First-principles data

With HSE06-D3(BJ)//r²SCAN+rVV10, we obtain for the ligand transfer F* + AlCl(CH3)2 → Cl* + AlF(CH3)2, which hands Cl to a top Zr atom (originally bonded to 5 F and 3 O; already with 2 Cl in place of as many F) on F-covered monoclinic ZrO2(-111), 18.0 F atoms/nm² (1.33 nm² supercell) (remark: not checked against measurements; the ligand ends on another atom; the starting surface has a lower form; the surface is metastable, as it has a lower form) a reaction energy from the strongest-bound state located to the separated products of 1.90 eV.

With transition-state theory on HSE06//r²SCAN+rVV10 with r²SCAN+rVV10's prefactor, we obtain for a single Ag adatom supported on a MoSe2 monolayer sheet (remark: the same calculation in r2SCAN+rVV10 missed its lab check on barriers; only a scale, as the barrier is under 3 kT) an adatom hop rate per path along the easy diffusion direction at 25 °C of 1.1e+11 s⁻¹, an adatom hop rate per path along the easy diffusion direction at 100 °C of 1.7e+11 s⁻¹, an adatom hop rate per path along the easy diffusion direction at 250 °C of 2.8e+11 s⁻¹ and an adatom hop rate per path along the easy diffusion direction at 400 °C of 3.7e+11 s⁻¹.

Calculations on the metal atom (of those within 4 Å) whose 1s level changes most at an O vacancy (charge +2) in non-crystalline InGaZnO4 formed by cooling at 3 kelvin per picosecond with r²SCAN ΔSCF (remark: not checked against measurements; a learned potential made the glass; without the cell's charged background, about 0.2 eV higher per unit of positive charge; some sites include a lasting rearrangement of the glass) yield a mean In 3d core-level binding-energy shift over 15 In sites (relative to the In mean in the defect-free film) of 0.31 eV, a minimum In 3d core-level shift (CLS) across 15 In sites, referenced to the mean In binding energy in the defect-free film of -0.02 eV, a shift in In 3d core-electron binding energy (ΔCEBE) from the In average of the film without defects, maximum of 15 indium sites of 0.94 eV, a site-averaged In 3d CLS in 4-fold oxygen coordination (5 sites, site BE minus mean In BE in the defect-free film) of 0.42 eV, a site-averaged In 3d CLS in 5-fold oxygen coordination (7 sites, site BE minus mean In BE in the defect-free film) of 0.28 eV and a site-averaged In 3d CLS in 6-fold oxygen coordination (3 sites, site BE minus mean In BE in the defect-free film) of 0.22 eV.

With r²SCAN+rVV10, we obtain for AsH3 on an initially clean (110) surface of In0.5Ga0.5As (adsorbed without dissociation, 0.69/nm²) (remark: the alloy is an ordered stand-in) a minimum As-Ga distance between adsorbate As and surface Ga of 2.63 Å and a largest change in As-H bond length on adsorption of -0.013 Å.

With optB88-vdW//rev-vdW-DF2, we obtain for MoCp2Cl2 adsorbed on Mo(110) precovered with 11.4 O per nm² (supercell area of 1.75 nm²) (remark: the same calculation in rev-vdW-DF2 missed its lab check on clean surfaces; an adsorbed state may be short-lived; it may split as it lands; the layer has a lower arrangement that the search missed; it binds differently on the clean surface) an adsorption energy difference from the bare surface (positive if weaker) of 0.24 eV.

With HSE06 ΔSCF, we obtain for a Si atom (bonded to 2 O at 1.61 to 1.68 Å, 1 N at 1.80 Å and 1 Si at 2.48 Å; 1.4 Å from the defect's centre; 0.8 Å into the amorphous SiO2 from the interface) at an O vacancy (charge 0; 1.4 Å into the amorphous SiO2 from the interface) in a stack of SiO2 on (1-100) GaN (remark: atoms' shifts narrowly missed their lab check; one small model of the interface; the frozen core made Si's shifts 12% too large in test molecules) a core-level shift (CLS) of Si 2p from its mean binding energy inside the pristine (defect-free) amorphous SiO2 of -1.29 eV.

Calculations on zinc blende AlN doped with 4.17% Sb on the cation sites (σ = 0, single SQS configuration, Al46Sb2N48) with DFT (LDA) (remark: the same calculation in HSE06 missed its lab check) yield a calculated band-gap energy (counting any defect levels) of 0.6 eV.

With RPBE, we obtain for platinum in Fm-3m (sheared along [1-10] on (110), cell otherwise free to relax) (remark: sensitive to the electronic smearing; past the first instability in r2SCAN) a shear stress (true) at 7% applied shear strain of 2.36 GPa, a shear stress (true) at 10.5% applied shear strain of 2.86 GPa, a shear stress (true) at 14% applied shear strain of 3.17 GPa, a shear stress (true) at 17.5% applied shear strain of 3.48 GPa, a shear stress (true) at 19.2% applied shear strain of 3.63 GPa and a shear stress (true) at 20.1% applied shear strain of 3.68 GPa.

Calculations on a near-interface Si vacancy in Si2N2O/Si(001) (depth 3.5 Å in Si (interface 2), site coordinated by 4 Si) with hybrid DFT (HSE06) (remark: one site in one model) yield a net spin moment of the cell at charge 0 of 0.00 μ_B and a minimum Si–Si distance across the vacancy (q = 0) of 2.44 Å.

With rev-vdW-DF2, we obtain for SiH2Cl2 on CO-covered, Si-terminated CoSi2(111) (CO coverage 3.6 nm⁻²) (supercell area of 1.12 nm²) a Bader charge on the adsorbate (net) of 0.00 e, a change in surface work function after adsorption of -0.35 eV and a wavenumber of the stiffest harmonic adsorbate mode of 2219 1/cm.

With PBEsol ΔSCF on r²SCAN geometries, we obtain for an added N atom (bonded to 1 Si at 1.67 Å and 1 Ti at 1.72 Å with an angle of 157°; 2.1 Å into the amorphous SiO2 from the electrode's outer plane) at N on O's site (2.1 Å into the amorphous SiO2 from the electrode's outer plane) in a stack of a-HfO2/a-SiO2 capacitor with TiN(001) top and bottom electrodes and an extra 1.7 O atoms per nm² (remark: atoms' shifts narrowly missed their lab check; one small model of the interface; the stack has a lower, rebuilt form) a Fermi-level-referenced N 1s binding energy (calibrated with one measured line) of 395.45 eV, a N 1s BE shift vs. the mean BE inside the defect-free electrode of -1.95 eV, a N 1s initial-state shift with respect to the average binding energy in the electrode interior of the defect-free stack of -2.44 eV and a final-state contribution to the N 1s core-level shift relative to the mean line inside the electrode without the defect of 0.49 eV.

With DFT (r2SCAN), we obtain for the aluminum–fluorine complex (Al_Y–F_O) in cubic yttria in Ia-3 (most stable geometry for each charge state) (remark: not checked against measurements) a (1+/0) donor level above the valence band of 4.19 eV, a pressure coefficient of the energy separation from the VBM up to the (+1/0) level of 16 meV/GPa and a shift per unit pressure of the (+1/0) trap depth measured from the conduction band edge, E_C − E_T of 11 meV/GPa.